{"formula": "ZrNiSi2", "sg": "Cmcm", "xc": "SG4", "electronic density of states near the Fermi level (within about 0.2 eV) [states/eV per atom]": 0.213}
{"formula": "rock-salt NpN", "case": "(001) slab, 4.8 Å thick film", "xc": "HSE06", "remark": "doubtful: the cells may be in different spin or electronic states, so their differences needn't come from the stated change", "total magnetic moment per atom [Bohr magnetons per atom]": 1.97}
{"formula": "Sr₂CN₂F₂", "sg": "P3̄m1", "case": "(112̄0) slab, 6.0 Å thick film", "xc": "HISS", "ionization potential (IP) [eV]": 4.86}
{"formula": "SnGe₇Si₄", "sg": "Pm", "xc": "GFN1-xTB (tight binding)", "arithmetic mean of the Voigt and Reuss shear moduli [GPa]": 33.94, "E_VRH [GPa]": 88.14, "ν (Hill average)": 0.298, "calculated Vickers hardness (empirical relation) [GPa]": 5.125}
{"formula": "Pd5PtAl2", "sg": "I4/mmm", "xc": "PBEsol", "bulk modulus K [GPa]": 202}
{"formula": "FeRhNi6", "sg": "P4/mmm", "case": "neutral Fe vacancy, 32-atom cell", "xc": "r2SCAN", "electronic density of states near the Fermi level (within about 0.4 eV) [states/eV per atom]": 0.974, "spin polarisation near the Fermi level [%]": -68.44, "net spin magnetization integrated over the cell [μ_B]": 32.11, "largest local spin magnetic moment μ_spin [μ_B]": 3.219}
{"formula": "TlCdF₂Br", "sg": "P4mm", "xc": "EV93", "computed minimum direct band gap [eV]": 3.657}
{"formula": "Ca₃Au₉Sn₂", "sg": "C2/m", "case": "Zr incorporated on the Ca sublattice (18-fold site), substituted fraction x = 1/6", "xc": "r2SCAN", "cell parameter a [Å]": 13.45, "cell length b [Å]": 11.54, "c lattice constant [Å]": 4.012, "avg. dopant–NN distance (18 neighbors) [Å]": 3.492, "relative change in volume per atom [%]": -2.837}
{"formula": "Rh₄ZnGe₂", "sg": "P4/mmm", "case": "Cd incorporated on the Zn sublattice, substituted fraction x = 1/4", "xc": "BEEF-vdW", "electronic density of states near the Fermi level (within about 0.4 eV) [states/eV per atom]": 0.374}
{"formula": "Zr₂GaN", "sg": "R3m", "xc": "PBEsol", "electronic density of states near the Fermi level (within about 0.4 eV) [states/eV per atom]": 0.382}
{"formula": "MgCdZn₄S₆", "sg": "P3m1", "case": "neutral H in an interstitial position, calculated in a cell of 36 atoms", "xc": "r2SCAN+D3(BJ)", "remark": "doubtful: the moment doesn't fit the electron count, so bands are partly filled on this k-mesh", "net spin magnetization integrated over the cell [μ_B]": 0.875, "largest local spin magnetic moment μ_spin [μ_B]": 0.164}
{"formula": "2H-SnS₂", "xc": "rev-vdW-DF2", "hole conductivity effective mass (directional harmonic mean) [m_e]": 0.776}
{"formula": "LaIr2B2N", "sg": "I4/mmm", "xc": "rev-vdW-DF2", "electronic density of states near the Fermi level (within about 0.4 eV) [states/eV per atom]": 0.187}
{"formula": "MgHfN₂", "sg": "R3̄m", "xc": "HSE06", "remark": "doubtful: it includes the strain energy of another functional's geometry", "heat of formation [eV per atom]": -1.62}
{"formula": "Ba3Ag2Zn4", "sg": "C2/m", "xc": "BEEF-vdW", "electronic density of states near the Fermi level (within about 0.2 eV) [states/eV per atom]": 0.667}
{"formula": "Ti₂RhGa₃", "sg": "P6₃/mmc", "case": "Pb incorporated on the Ga sublattice (11-fold site), substituted fraction x = 1/18", "xc": "BEEF-vdW", "electronic density of states near the Fermi level (within about 0.4 eV) [states/eV per atom]": 0.623}
{"formula": "Sr2Pt6BP", "sg": "R-3m", "case": "neutral Sr vacancy, 30-atom cell, from the pure elements", "xc": "LDA", "remark": "doubtful: it includes the strain energy of another functional's geometry", "formation enthalpy [eV]": 5.10}
{"formula": "Cs₂RbGaF₆", "sg": "Fm3̄m", "case": "neutral Rb vacancy defect, calculated in a cell of 40 atoms", "xc": "r2SCAN", "average outward breathing displacement of the defect's nearest neighbours [Å]": 0.011, "maximum change in position of a host atom [Å]": 0.347}
{"formula": "In8TeS2Se5", "sg": "Pm", "case": "sheet, 1 layer", "xc": "r2SCAN+D3(BJ)", "remark": "doubtful", "ionization potential (IP) [eV]": 6.06}
{"formula": "LiAl₃In₂S₄Se₄", "sg": "P4̄", "xc": "PET-OMAD-S (machine-learned potential)", "arithmetic mean of the Voigt and Reuss shear moduli [GPa]": 18.49, "E_VRH [GPa]": 46.09, "maximum phonon frequency at Γ (simulation cell) [cm^-1]": 450.6, "mixing energy relative to LiIn₅S₄Se₄ and LiAl₅S₄Se₄ in the P4̄2m structure [meV/atom]": 5.659, "ν (Hill average)": 0.246, "longitudinal wave velocity of the polycrystalline aggregate [km s⁻¹]": 3.801}
{"formula": "filled β-Mn-type Mo₃Pd₂N", "case": "(001) slab, 5.1 Å thick film", "xc": "HSE03", "remark": "doubtful: it includes the strain energy of another functional's geometry", "surface energy [J/m^2]": 2.77}
{"formula": "NaLiTe", "sg": "P6̄2m", "case": "Bi incorporated on the Te sublattice (next to 6 Li and 3 Na), 11.1% Bi-doped", "xc": "PBEsol", "remark": "doubtful", "net spin magnetization integrated over the cell [μ_B]": 0.407, "largest local spin magnetic moment μ_spin [μ_B]": 0.124}
{"formula": "Hf₂TiCrN₄", "sg": "I4̄m2", "xc": "SevenNet-0 (machine-learned potential)", "bulk modulus K [GPa]": 283}
{"formula": "Ga₆N₃P₂As", "sg": "Pm", "xc": "HSE06", "electronic density of states near the Fermi level (within about 0.4 eV) [states/eV per atom]": 0.014}